Relaxed structures from a DFT study of interstitial O near the interface of SiO2 on Si(111)

They can include metastable forms and reference structures, such as a clean host or a free molecule. Learned potentials proposed many of the starting structures, and made any amorphous part.

A periodic cell (H6O86Si182, charge -2), relaxed in r2SCAN:
274
Lattice="11.5491 0 0 0 13.3358 0 -0.2515 0.7446 30.4363" pbc="T T T"
Si 9.539 3.622 0.543
Si 7.619 0.192 0.65
Si 11.43 0.276 0.681
Si 1.95 3.443 0.737
Si 0.026 6.895 0.715
Si 3.748 6.932 0.725
Si 1.852 10.269 0.715
Si 5.598 10.332 0.683
Si 9.578 10.254 0.667
Si 3.778 0.38 0.783
Si 5.672 3.594 0.807
Si 7.611 6.851 0.841
Si 7.583 9.164 1.348
Si 7.647 2.458 1.385
Si 11.452 2.501 1.433
Si 1.844 12.515 1.431
Si 1.893 5.713 1.476
Si 9.607 5.803 1.473
Si 3.751 9.148 1.522
Si 11.489 9.131 1.478
Si 5.676 12.519 1.505
Si 9.544 12.462 1.485
Si 5.654 5.812 1.573
Si 3.819 2.495 1.747
Si 7.657 2.467 3.78
Si 11.48 2.488 3.813
Si 1.882 5.768 3.844
Si 9.595 5.798 3.832
Si 11.487 9.135 3.834
Si 7.624 9.154 3.753
Si 1.856 12.492 3.808
Si 9.562 12.472 3.839
Si 5.692 5.814 3.906
Si 3.784 9.146 3.867
Si 5.704 12.494 3.859
Si 3.803 2.483 4.038
Si 9.566 1.364 4.614
Si 7.651 4.692 4.599
Si 11.498 4.69 4.647
Si 1.859 8.008 4.617
Si 9.545 8.036 4.596
Si 5.722 8.05 4.635
Si 3.773 11.379 4.634
Si 7.632 11.357 4.611
Si 11.491 11.363 4.618
Si 1.835 1.358 4.659
Si 5.756 1.364 4.678
Si 3.788 4.714 4.73
Si 1.855 1.354 7.017
Si 5.752 1.36 7.024
Si 9.576 1.363 6.978
Si -0.043 4.697 6.998
Si 7.662 4.7 6.963
Si 1.876 8.018 6.975
Si 5.735 8.043 6.993
Si 9.566 8.033 6.972
Si -0.048 11.361 6.98
Si 3.795 11.372 6.994
Si 7.653 11.356 6.975
Si 3.803 4.708 7.059
Si 7.667 0.237 7.786
Si 11.481 0.238 7.797
Si 3.803 0.258 7.793
Si 1.869 3.582 7.799
Si 5.749 3.593 7.783
Si 9.575 3.587 7.765
Si -0.052 6.924 7.774
Si 3.806 6.936 7.795
Si 7.649 6.919 7.784
Si 1.872 10.241 7.766
Si 5.726 10.262 7.781
Si 9.577 10.252 7.779
Si 1.883 3.588 10.146
Si 5.768 3.597 10.131
Si 9.587 3.595 10.116
Si -0.031 6.924 10.137
Si 3.821 6.923 10.145
Si 1.887 10.229 10.122
Si 5.743 10.255 10.138
Si 9.592 10.253 10.148
Si 7.67 13.576 10.139
Si 3.814 0.259 10.16
Si 7.659 6.922 10.154
Si -0.06 13.573 10.156
Si -0.054 2.474 10.907
Si 3.834 2.509 10.903
Si 7.683 2.464 10.915
Si 1.897 5.81 10.935
Si 9.593 5.815 10.92
Si 3.821 9.139 10.926
Si 7.667 9.151 10.941
Si 1.877 12.448 10.897
Si 5.745 12.471 10.938
Si 5.732 5.805 10.956
Si -0.038 9.137 10.952
Si 9.565 12.466 10.976
Si 3.856 2.542 13.249
Si 1.88 12.431 13.243
Si -0.04 2.484 13.252
Si 7.707 2.475 13.268
Si 1.917 5.811 13.298
Si 5.741 5.806 13.323
Si 9.613 5.826 13.273
Si -0.037 9.124 13.321
Si 3.852 9.119 13.276
Si 7.686 9.143 13.304
Si 5.755 12.471 13.3
Si 9.551 12.477 13.349
Si 1.93 1.36 13.852
Si 5.756 1.388 14.009
Si 7.697 4.696 14.027
Si 3.82 11.341 14.032
Si 9.614 1.377 14.134
Si -0.017 4.701 14.058
Si 1.923 8.033 14.078
Si 5.781 8.026 14.102
Si 9.581 8.021 14.141
Si -0.071 11.358 14.08
Si 3.812 4.728 14.209
Si 7.638 11.338 14.193
Si 1.976 1.337 16.136
Si 5.746 1.377 16.341
Si 7.729 4.625 16.348
Si 0.002 4.717 16.408
Si 5.957 7.92 16.442
Si 1.962 7.997 16.429
Si -0.118 11.331 16.44
Si 3.809 11.305 16.373
Si 9.662 1.388 16.522
Si 9.527 7.905 16.51
Si 7.597 11.309 16.61
Si 3.822 4.737 16.652
Si 3.842 13.546 17.022
Si 1.853 3.461 17.14
Si 1.835 10.246 17.084
Si 0.115 13.592 17.055
Si 7.65 13.623 17.143
Si 5.81 3.574 17.184
Si 0.011 6.944 17.194
Si 9.655 3.641 17.293
Si 3.962 7.071 17.327
Si 5.624 10.088 17.268
Si 9.538 10.118 17.285
Si 7.771 6.57 17.651
H 3.802 13.604 18.503
O 0.572 13.784 18.642
O 1.568 2.995 18.717
O 6.44 6.268 18.708
O 1.764 10.369 18.718
O 7.423 0.522 18.765
O 5.993 3.652 18.827
O 8.955 6.247 18.774
O 9.775 3.824 18.919
O 4.031 7.53 18.942
O 5.305 9.867 18.904
O 9.566 9.942 18.945
Si 1.203 1.647 19.533
Si 0.38 6.845 19.517
Si 6.37 4.986 19.709
H 1.629 6.056 19.721
Si 4.554 8.771 19.867
Si 9.405 5.07 20.001
O 0.726 8.355 20.104
O 7.979 11.677 20.069
Si 8.032 13.287 20.128
Si 1.693 9.649 20.156
O 2.537 1.103 20.272
O 10.753 6.111 20.349
O 9.542 13.797 20.318
O 7.78 4.821 20.444
Si 8.917 10.391 20.351
O 3.219 9.335 20.595
O 0.127 1.94 20.692
O 5.114 5.141 20.752
O 5.552 8.472 21.136
O 8.003 9.265 21.062
O 1.14 10.753 21.196
Si 10.623 0.949 21.41
O 10.064 10.764 21.407
O 7.187 13.798 21.376
O 4.755 1.434 21.547
O 9.835 4.238 21.459
Si 3.157 1.497 21.697
O -0.169 12.96 21.949
Si 6.72 9.156 22.038
Si -0.114 11.347 21.995
O 2.692 2.985 22.145
H 0.632 6.269 22.171
Si 5.058 5.445 22.328
Si 6.029 0.901 22.364
O 9.997 1.839 22.607
O 6.289 10.616 22.616
Si 10.312 3.455 22.726
O 6.509 6.072 22.662
O 3.816 6.412 22.763
O 1.155 6.826 22.759
O 2.643 13.801 22.851
O 0.345 3.593 23.039
O 5.013 4.102 23.238
O 5.569 13.003 23.279
O 6.607 2.027 23.353
O 7.1 8.38 23.43
Si 1.862 3.424 23.476
O 0.003 10.878 23.53
Si 2.424 6.325 23.614
Si 6.014 11.586 23.868
Si 6.966 6.866 23.972
O 9.675 3.997 24.122
O 2.345 4.802 24.122
Si 5.971 3.235 24.189
Si 2.194 0.73 24.388
O 2.156 2.321 24.632
O 8.357 6.299 24.602
O 0.689 13.567 24.639
O 4.786 11.11 24.804
O 7.193 4.025 24.86
O 7.306 11.763 24.852
H 9.786 13.097 24.872
Si 8.621 4.745 25.041
O 5.751 6.634 25.05
O 2.365 7.19 24.997
Si 0.682 10.604 24.95
O 2.265 10.907 24.97
O 0.536 9.056 25.318
O 5.049 2.711 25.417
O 3.236 13.299 25.368
Si 3.505 11.714 25.582
Si 11.047 13.062 25.607
O -0.051 11.555 26.041
Si 1.436 7.954 26.066
Si 7.508 11.997 26.44
O 9.082 4.666 26.604
Si 5.692 6.26 26.622
O 7.48 13.567 26.828
Si 5.071 3.216 26.949
O 0.319 7.132 26.943
O 8.908 11.319 26.903
O 10.909 13.982 26.923
O 5.731 4.694 27.014
O 7.012 6.991 27.166
O 2.431 8.6 27.185
O 3.736 11.49 27.178
O 4.336 6.804 27.282
O 6.341 11.275 27.265
O 3.6 3.278 27.586
O 5.911 2.152 27.824
O 8.482 2.419 27.808
O 10.928 3.16 27.806
O 10.604 9.378 27.795
O 1.535 1.733 27.935
Si 9.413 3.725 27.873
Si 7.301 1.357 27.973
Si -0.068 1.652 28.03
Si 3.727 8.097 28.007
O 4.857 9.247 28.007
Si 4.986 10.854 27.991
O 9.451 7.053 28.092
Si 10.891 7.788 28.058
Si 9.28 10.275 28.077
O 8.038 9.234 28.222
Si 7.948 7.62 28.28
Si 2.663 2.6 28.695
O 9.216 4.448 29.32
O 7.355 14.036 29.449
O 11.042 1.067 29.475
O 0.007 7.61 29.518
O 3.357 7.708 29.523
O 9.441 11.099 29.457
O 5.047 11.359 29.518
O 3.5 1.55 29.616
O 1.97 3.786 29.58
O 7.265 7.226 29.675
H 1.625 10.968 29.659
H 5.254 4.359 29.763

A periodic cell (H6O86Si182, charge -2), relaxed in r2SCAN:
274
Lattice="11.5491 0 0 0 13.3358 0 -0.2515 0.7446 30.4363" pbc="T T T"
Si 9.508 3.633 0.577
Si 7.599 0.202 0.677
Si 11.412 0.289 0.71
Si 0.002 6.916 0.746
Si 3.727 6.938 0.749
Si 1.816 10.287 0.728
Si 5.577 10.349 0.699
Si 9.553 10.269 0.684
Si 3.751 0.396 0.809
Si 1.917 3.46 0.76
Si 5.636 3.608 0.829
Si 7.582 6.869 0.851
Si 7.612 2.47 1.402
Si 7.557 9.18 1.36
Si 11.422 2.514 1.455
Si 1.865 5.728 1.496
Si 9.577 5.82 1.483
Si 11.458 9.149 1.502
Si 3.721 9.163 1.519
Si 1.82 12.528 1.455
Si 5.649 12.535 1.52
Si 9.523 12.475 1.505
Si 5.632 5.825 1.593
Si 3.784 2.511 1.769
Si 7.621 2.478 3.795
Si 11.445 2.499 3.833
Si 9.562 5.812 3.842
Si 7.592 9.166 3.764
Si 1.825 12.503 3.828
Si 1.85 5.781 3.86
Si 5.664 5.827 3.925
Si 11.453 9.148 3.854
Si 3.75 9.158 3.868
Si 5.67 12.505 3.873
Si 9.53 12.484 3.855
Si 3.767 2.494 4.058
Si 9.533 1.375 4.62
Si 7.624 4.702 4.603
Si 11.467 4.702 4.65
Si 1.83 8.019 4.616
Si 9.513 8.047 4.6
Si 5.69 8.064 4.634
Si 3.743 11.386 4.638
Si 7.601 11.367 4.612
Si 11.46 11.374 4.624
Si 1.803 1.366 4.667
Si 5.723 1.372 4.678
Si 3.759 4.726 4.733
Si 1.821 1.359 7.022
Si 5.716 1.365 7.022
Si 9.542 1.372 6.983
Si 7.632 4.708 6.966
Si 11.473 4.704 7
Si 1.842 8.025 6.974
Si 9.533 8.039 6.973
Si 5.702 8.054 6.991
Si 3.761 11.377 6.999
Si 7.62 11.362 6.973
Si 11.464 11.37 6.981
Si 3.77 4.716 7.059
Si 7.634 0.239 7.772
Si 11.448 0.243 7.789
Si 3.771 0.262 7.782
Si 1.841 3.587 7.784
Si 5.72 3.596 7.762
Si 9.546 3.594 7.757
Si 3.776 6.942 7.778
Si 7.617 6.925 7.771
Si 11.466 6.93 7.762
Si 1.834 10.246 7.751
Si 5.697 10.27 7.77
Si 9.544 10.257 7.766
Si 3.789 0.258 10.147
Si 1.86 3.584 10.13
Si 5.744 3.59 10.105
Si 9.563 3.594 10.107
Si -0.056 6.924 10.125
Si 3.791 6.923 10.124
Si 7.633 6.923 10.139
Si 1.846 10.235 10.103
Si 5.719 10.259 10.126
Si 9.565 10.255 10.132
Si 7.641 13.57 10.124
Si 11.461 13.571 10.145
Si -0.074 2.471 10.882
Si 3.814 2.506 10.875
Si 7.66 2.456 10.881
Si 1.874 5.803 10.904
Si 5.706 5.795 10.908
Si 9.57 5.816 10.896
Si -0.072 9.132 10.933
Si 3.785 9.146 10.87
Si 7.647 9.15 10.918
Si 1.856 12.451 10.872
Si 5.72 12.47 10.921
Si 9.54 12.464 10.954
Si -0.057 2.473 13.224
Si 3.837 2.531 13.221
Si 7.683 2.452 13.229
Si 9.591 5.817 13.25
Si 3.792 9.14 13.207
Si 1.858 12.434 13.217
Si 1.896 5.798 13.266
Si 5.704 5.777 13.271
Si -0.072 9.122 13.308
Si 7.664 9.15 13.284
Si 5.727 12.466 13.284
Si 9.524 12.474 13.328
Si 1.914 1.358 13.833
Si 5.718 8.023 13.946
Si 5.736 1.381 13.988
Si -0.036 4.687 14.013
Si 7.67 4.676 13.962
Si 1.896 8.02 14.023
Si 3.792 11.338 14.016
Si -0.087 11.364 14.047
Si 9.598 1.375 14.099
Si 9.549 8.005 14.135
Si 3.79 4.709 14.18
Si 7.614 11.338 14.176
Si 1.981 1.363 16.118
Si 5.726 1.349 16.323
Si 7.661 4.589 16.283
Si 5.679 8.034 16.26
Si -0.008 4.696 16.36
Si 1.951 8.028 16.37
Si 3.78 11.315 16.366
Si -0.081 11.423 16.4
Si 9.636 1.403 16.49
Si 9.757 8.085 16.518
Si 3.798 4.722 16.631
Si 7.592 11.312 16.597
Si 3.82 13.548 17.029
Si 0.12 13.661 17.047
Si 1.836 3.461 17.145
Si 1.809 10.254 17.087
Si 7.638 13.626 17.14
Si 5.778 3.534 17.174
Si 9.624 3.665 17.244
Si 0.099 6.899 17.168
Si 7.213 6.641 17.283
Si 3.861 7.043 17.302
Si 5.594 10.134 17.288
Si 9.605 10.279 17.301
O 8.622 7.415 17.529
H 3.793 13.595 18.511
O 0.567 0.465 18.647
O 1.534 3.017 18.734
O 1.666 10.263 18.724
O 7.434 0.524 18.769
O 6.089 3.663 18.813
O 6.553 6.292 18.756
O 9.74 3.859 18.896
O 4.06 7.448 18.923
O 5.253 9.828 18.906
O 9.612 10.057 18.961
Si 1.204 1.653 19.541
Si 0.174 6.788 19.509
Si 6.439 4.978 19.7
Si 4.52 8.713 19.859
H 1.19 5.805 19.955
O 10.246 6.245 20.031
O 0.599 8.257 20.129
O 7.928 11.683 20.128
Si 8.027 13.291 20.136
Si 9.492 4.804 20.198
Si 1.61 9.536 20.152
O 2.547 1.124 20.275
O 9.56 13.75 20.311
O 7.886 4.869 20.419
Si 8.896 10.408 20.363
O 3.141 9.199 20.565
O 0.123 1.919 20.714
O 5.216 5.114 20.767
O 7.985 9.23 20.996
O 5.527 8.447 21.131
O 1.08 10.627 21.214
O 7.219 0.549 21.373
Si 10.641 0.884 21.406
O 10.007 10.749 21.473
O 4.772 1.454 21.557
O 10.077 4.167 21.553
Si 3.172 1.51 21.7
O -0.129 12.908 21.93
Si 6.726 9.119 22.011
Si -0.135 11.294 22.017
O 2.703 3.005 22.137
Si 6.038 0.894 22.375
Si 5.125 5.4 22.353
O 9.971 1.748 22.611
O 1.373 6.911 22.614
O 6.333 10.574 22.614
O 6.588 5.995 22.679
O 3.903 6.39 22.783
Si 10.388 3.307 22.867
O 2.659 13.813 22.851
H 0.623 7.384 22.981
O 0.386 3.352 23.243
O 5.58 12.946 23.21
O 5.032 4.057 23.251
O 6.598 1.98 23.419
O 7.138 8.327 23.384
Si 1.949 3.396 23.525
Si 2.51 6.365 23.632
O 0.001 10.855 23.555
Si 6.047 11.557 23.858
Si 7.013 6.833 23.98
O 2.32 4.837 24.084
Si 5.976 3.205 24.243
O 9.663 3.938 24.152
Si 2.283 0.731 24.415
O 8.413 6.273 24.599
O 2.363 2.323 24.664
O 0.762 13.625 24.685
O 4.819 11.059 24.778
O 7.323 11.786 24.845
O 7.204 4.018 24.869
O 2.297 10.899 24.935
H 9.87 13.102 24.856
O 5.792 6.611 25.045
O 2.374 7.168 25.04
Si 0.716 10.602 24.967
Si 8.631 4.723 25.084
O 0.58 9.04 25.303
O 3.324 13.261 25.35
O 5.061 2.718 25.475
Si 3.552 11.672 25.574
Si 11.108 13.085 25.631
Si 1.463 7.96 26.117
O 0.013 11.573 26.052
Si 7.516 12.01 26.446
O 9.094 4.667 26.63
Si 5.719 6.27 26.636
O 7.457 13.577 26.837
O 10.924 0.658 26.94
O 8.923 11.343 26.899
Si 5.077 3.234 27.01
O 5.757 4.707 27.032
O 0.329 7.156 26.972
O 7.039 7.012 27.151
O 2.464 8.62 27.204
O 6.346 11.262 27.241
O 3.755 11.443 27.163
O 4.353 6.824 27.26
O 3.603 3.318 27.625
O 8.477 2.418 27.792
O 10.922 3.167 27.825
O 10.606 9.399 27.782
O 1.541 1.766 27.924
O 5.911 2.163 27.872
Si 9.407 3.721 27.913
Si 7.299 1.358 28.002
Si 3.754 8.096 28.039
O 4.89 9.238 28.042
Si 5.01 10.846 28.009
Si -0.058 1.665 28.059
O 9.455 7.072 28.106
Si 10.89 7.815 28.09
Si 9.283 10.298 28.086
O 8.043 9.254 28.203
Si 7.951 7.643 28.294
Si 2.651 2.628 28.726
O 9.185 4.447 29.341
O 11.052 1.075 29.492
O 0.002 7.652 29.541
O 3.365 7.679 29.532
O 9.431 11.114 29.464
O 5.062 11.383 29.516
O 7.367 14.035 29.467
O 3.477 1.567 29.634
O 1.936 3.807 29.593
O 7.24 7.257 29.671
H 1.571 10.996 29.669
H 5.213 4.381 29.784

A periodic cell (H6O86Si182, charge -1, net moment 1 μB), relaxed in r2SCAN:
274
Lattice="11.5491 0 0 0 13.3358 0 -0.2515 0.7446 30.4363" pbc="T T T"
Si 9.522 3.628 0.569
Si 7.612 0.197 0.668
Si 11.425 0.285 0.701
Si 0.013 6.91 0.738
Si 3.739 6.933 0.741
Si 1.832 10.281 0.721
Si 5.588 10.344 0.689
Si 9.566 10.265 0.675
Si 3.763 0.39 0.799
Si 1.93 3.454 0.753
Si 5.652 3.602 0.821
Si 7.594 6.862 0.843
Si 7.626 2.464 1.395
Si 11.435 2.51 1.449
Si 7.569 9.175 1.351
Si 1.832 12.522 1.447
Si 1.877 5.723 1.489
Si 9.589 5.814 1.478
Si 11.472 9.144 1.494
Si 3.735 9.157 1.515
Si 5.662 12.529 1.512
Si 9.535 12.471 1.497
Si 5.643 5.819 1.586
Si 3.799 2.505 1.76
Si 7.633 2.474 3.788
Si 11.457 2.496 3.827
Si 9.572 5.808 3.837
Si 11.464 9.145 3.846
Si 7.603 9.162 3.756
Si 1.835 12.499 3.821
Si 9.541 12.481 3.848
Si 1.859 5.777 3.853
Si 5.673 5.823 3.917
Si 3.761 9.154 3.864
Si 5.681 12.501 3.865
Si 3.779 2.491 4.049
Si 9.543 1.371 4.617
Si 7.632 4.699 4.6
Si 11.475 4.699 4.648
Si 1.838 8.017 4.614
Si 9.522 8.044 4.596
Si 5.7 8.06 4.631
Si 3.752 11.384 4.634
Si 7.611 11.364 4.607
Si 11.469 11.372 4.62
Si 1.813 1.364 4.662
Si 5.733 1.369 4.676
Si 3.767 4.722 4.729
Si 1.828 1.359 7.019
Si 5.724 1.363 7.019
Si 9.548 1.371 6.98
Si 7.637 4.707 6.962
Si 11.479 4.703 6.997
Si 1.848 8.025 6.971
Si 9.539 8.039 6.97
Si 5.708 8.053 6.988
Si 3.767 11.377 6.995
Si 7.626 11.361 6.97
Si 11.47 11.369 6.977
Si 3.776 4.714 7.055
Si 7.639 0.239 7.774
Si 11.453 0.243 7.788
Si 3.777 0.262 7.783
Si 1.845 3.587 7.785
Si 5.724 3.596 7.763
Si 9.55 3.594 7.757
Si 3.78 6.942 7.778
Si 7.622 6.925 7.772
Si 11.471 6.93 7.763
Si 1.839 10.247 7.751
Si 5.702 10.269 7.77
Si 9.549 10.257 7.767
Si 3.789 0.26 10.148
Si 1.858 3.587 10.13
Si 5.741 3.592 10.107
Si 9.56 3.597 10.107
Si -0.059 6.926 10.126
Si 3.789 6.926 10.125
Si 7.631 6.926 10.141
Si 1.844 10.238 10.104
Si 5.717 10.261 10.126
Si 9.562 10.258 10.134
Si 7.64 13.573 10.125
Si 11.46 13.575 10.146
Si -0.079 2.475 10.885
Si 3.81 2.51 10.88
Si 7.656 2.46 10.886
Si 1.871 5.807 10.909
Si 5.702 5.799 10.914
Si 9.566 5.819 10.9
Si -0.075 9.137 10.937
Si 3.781 9.15 10.873
Si 7.643 9.153 10.923
Si 1.853 12.455 10.877
Si 5.718 12.473 10.926
Si 9.537 12.468 10.959
Si -0.066 2.477 13.228
Si 3.83 2.534 13.226
Si 7.676 2.457 13.235
Si 3.785 9.145 13.21
Si 1.853 12.438 13.222
Si 1.889 5.801 13.272
Si 5.696 5.782 13.276
Si 9.583 5.821 13.254
Si -0.077 9.128 13.312
Si 7.656 9.154 13.289
Si 5.722 12.469 13.29
Si 9.518 12.478 13.333
Si 1.904 1.364 13.84
Si 5.727 1.385 13.997
Si -0.046 4.692 14.021
Si 7.662 4.681 13.969
Si 1.888 8.024 14.031
Si 5.709 8.028 13.954
Si 3.785 11.344 14.024
Si 9.588 1.38 14.108
Si 9.541 8.01 14.14
Si -0.095 11.37 14.054
Si 3.78 4.713 14.189
Si 7.607 11.343 14.187
Si 1.969 1.37 16.124
Si 5.712 1.352 16.332
Si 7.648 4.592 16.289
Si 5.668 8.04 16.267
Si -0.02 4.702 16.367
Si 1.939 8.031 16.378
Si 3.769 11.32 16.374
Si -0.091 11.428 16.407
Si 9.623 1.408 16.499
Si 9.747 8.089 16.523
Si 3.786 4.726 16.642
Si 7.583 11.318 16.61
Si 3.805 13.554 17.035
Si 1.799 10.258 17.094
Si 0.109 13.667 17.055
Si 1.823 3.466 17.154
Si 5.767 3.537 17.182
Si 0.087 6.904 17.175
Si 7.625 13.632 17.151
Si 9.612 3.671 17.251
Si 7.202 6.644 17.29
Si 3.85 7.048 17.312
Si 5.583 10.14 17.297
Si 9.598 10.281 17.31
O 8.611 7.418 17.528
H 3.775 13.604 18.516
O 0.561 0.468 18.649
O 1.52 3.019 18.737
O 1.656 10.266 18.727
O 7.422 0.534 18.775
O 6.082 3.665 18.815
O 6.54 6.293 18.757
O 9.732 3.867 18.898
O 4.049 7.455 18.928
O 5.239 9.834 18.909
O 9.615 10.048 18.963
Si 1.195 1.655 19.55
Si 0.164 6.794 19.519
Si 6.43 4.98 19.708
Si 4.509 8.719 19.868
H 1.181 5.808 19.953
O 10.235 6.252 20.032
O 0.589 8.263 20.132
O 7.926 11.677 20.1
Si 8.02 13.286 20.138
Si 9.485 4.81 20.205
Si 1.599 9.543 20.16
O 2.54 1.127 20.275
O 9.552 13.75 20.31
O 7.879 4.872 20.42
Si 8.891 10.405 20.363
O 3.13 9.206 20.569
O 0.11 1.921 20.716
O 5.207 5.114 20.77
O 7.977 9.231 20.993
O 5.519 8.452 21.134
O 1.067 10.637 21.213
Si 10.627 0.887 21.411
O 7.212 13.857 21.382
O 9.995 10.757 21.476
O 4.771 1.445 21.551
O 10.076 4.173 21.555
Si 3.171 1.508 21.701
O -0.142 12.913 21.939
Si 6.72 9.124 22.013
Si -0.147 11.3 22.024
O 2.707 3.004 22.137
Si 6.033 0.889 22.378
Si 5.12 5.403 22.358
O 9.954 1.756 22.61
O 1.364 6.914 22.614
O 6.33 10.582 22.609
O 6.583 6.001 22.676
O 3.896 6.393 22.78
O 2.657 13.811 22.85
Si 10.387 3.309 22.869
H 0.612 7.377 22.986
O 0.386 3.336 23.236
O 5.572 12.952 23.228
O 5.029 4.062 23.257
O 6.6 1.986 23.404
O 7.132 8.333 23.385
Si 1.948 3.393 23.524
Si 2.503 6.365 23.629
O -0.006 10.854 23.559
Si 6.043 11.558 23.86
Si 7.011 6.837 23.978
O 2.311 4.837 24.08
Si 5.981 3.205 24.238
O 9.673 3.95 24.155
Si 2.283 0.73 24.414
O 8.411 6.278 24.599
O 2.366 2.322 24.664
O 0.762 13.625 24.685
O 4.819 11.053 24.782
O 7.325 11.781 24.843
O 7.21 4.018 24.863
O 2.296 10.896 24.934
H 9.869 13.099 24.856
O 5.791 6.611 25.043
O 2.376 7.167 25.038
Si 0.715 10.6 24.968
Si 8.633 4.729 25.082
O 0.578 9.038 25.304
O 3.323 13.258 25.35
O 5.073 2.71 25.473
Si 3.55 11.669 25.572
Si 11.108 13.082 25.629
Si 1.464 7.957 26.114
O 0.014 11.572 26.054
Si 7.52 12.005 26.442
O 9.094 4.668 26.629
Si 5.721 6.267 26.632
O 7.467 13.573 26.833
O 8.926 11.337 26.896
O 10.924 13.992 26.939
Si 5.089 3.23 27.005
O 5.765 4.704 27.029
O 0.333 7.149 26.968
O 7.039 7.014 27.15
O 2.465 8.616 27.205
O 6.352 11.262 27.243
O 3.756 11.44 27.163
O 4.355 6.817 27.261
O 3.614 3.313 27.622
O 8.489 2.414 27.797
O 10.932 3.167 27.821
O 10.612 9.393 27.782
O 1.548 1.76 27.919
O 5.922 2.162 27.874
Si 9.415 3.72 27.906
Si 7.309 1.354 27.996
Si 3.757 8.093 28.033
O 4.894 9.234 28.041
Si 5.012 10.842 28.002
Si -0.052 1.664 28.05
O 9.458 7.067 28.104
Si 10.894 7.808 28.083
Si 9.289 10.293 28.081
O 8.049 9.251 28.213
Si 7.955 7.639 28.289
Si 2.661 2.621 28.716
O 9.199 4.444 29.339
O 11.063 1.075 29.488
O 0.008 7.643 29.537
O 3.371 7.677 29.53
O 9.445 11.112 29.459
O 5.065 11.377 29.513
O 7.377 14.028 29.463
O 3.486 1.56 29.628
O 1.948 3.799 29.591
O 7.249 7.246 29.669
H 1.591 10.986 29.664
H 5.23 4.373 29.776
